First-principles data

- HfFe2Si2 (hafnium iron silicide) in Pbcm, (001) facet: r2SCAN surface energy 1.91 J/m2
- Ba2BiNbO6 (barium bismuth niobium oxide) in C2/m, (011) facet: r²SCAN+rVV10 surface energy 0.78 J/m2